Calculated properties

Calculations on HTeY in No. 187 (temperature: 300, bands: hse06, carriers: electrons, doping: 19) with perturbation theory (r2SCAN) yield an ε$_∞$ (AMSET input) of 9.5.

Calculations on HoLiS$_2$ in No. 166 (temperature: 300, carriers: holes, doping: 19) with perturbation theory (PBEsol) yield an ε$_∞$ (AMSET input) of 6.2.

With perturbation theory (r2SCAN), we obtain for wurtzite-stannite Cu$_2$S$_4$SiZn (temperature: 300, bands: hse06, carriers: holes, doping: 19) an ε$_∞$ (AMSET input) of 6.7.

With perturbation theory (r2SCAN), we obtain for RbKPtTe2 in Imm2 (temperature: 300, bands: hse06, carriers: holes, doping: 19) an ε$_∞$ (AMSET input) of 6.3.

With perturbation theory (r2SCAN), we obtain for Bi2GeTe4 in R-3m (temperature: 600, bands: hse06, carriers: holes, doping: 19) an ε$_∞$ (AMSET input) of 29.5.

Calculations on Al$_3$Li$_5$P$_2$Si$_2$ in No. 115 (temperature: 300, carriers: holes, doping: 19) with r2SCAN yield an ε$_∞$ (AMSET input) of 9.5, a static dielectric constant used in AMSET of 14.0, an effective polar optical phonon energy ħω_po of 50 meV and a longitudinal modulus used as AMSET input of 130 GPa.

With perturbation theory (r2SCAN), we obtain for PtRb$_2$Te$_2$ in No. 71 (temperature: 300, bands: hse06, carriers: holes, doping: 19) an ε$_∞$ (AMSET input) of 6.2.

Calculations on O$_2$Te in No. 14 (temperature: 300, bands: hse06, carriers: holes, doping: 19) with perturbation theory (r2SCAN) yield an ε$_∞$ (AMSET input) of 4.5.